DFT results

## cubic Rb2S
PBEsol results
remark: without LO-TO splitting
highest Γ-point phonon frequency: 146 1/cm

## AlInAsSb [Pmm2, No. 25]
PBEsol+D3 results
calculated bandgap: 0.00 eV

## In5PAs3Sb [R3m, No. 160]
SevenNet-l3i5 (machine-learned potential) results
bulk modulus K: 45 GPa

## ordered ZnSe0.5Te0.5 [P3m1, No. 156]
PBE+D3(BJ) results
hole eff. mass (directional harmonic avg.): 0.230 m_e

## MgMnF4 [Cmmm], on the lattice of MgCoF4
PBEsol results
calculated bandgap: 1.95 eV

## AlInAsN [Pmm2, No. 25], +1.5% (001) biaxial strain
PET-OMAD-S (machine-learned potential) results
remark: doubtful: it relaxed to a cell whose proportions differ from the given one's by over 8%
energy relative to the unstrained structure: 2.708 meV per atom
mean in-plane stress σ∥ (positive = tensile): 1.548 GPa

## VTiO3 [Pm-3m], at 4 GPa
LDA results
density of states N(E) averaged over approximately EF ± 0.2 eV: 0.770 states/eV per atom
spin polarization near the Fermi level: 97.88 %
highest spin moment of any atom: 3.075 Bohr magnetons

## CuNiY2Mg [Cmmm, No. 65]
PET-OMat-S (machine-learned potential) results
ΔHf: -0.34 eV per atom

## ZrSiC2 [R3m, No. 160]
r2SCAN results
atomic volume: 13.4 Å^3/atom

## CoCrSr2O6 [P4/mmm, No. 123]
LAK results
magnetic moment: 0.46 μB per atom

## Ga4NP3 [R3m, No. 160]
GFN1-xTB (tight binding) results
single-crystal elastic constant C44: 33.08 GPa

## WZrS3Se [P3m1, No. 156]
LDA results
density of states N(E) averaged over approximately EF ± 0.2 eV: 0.238 states/eV per atom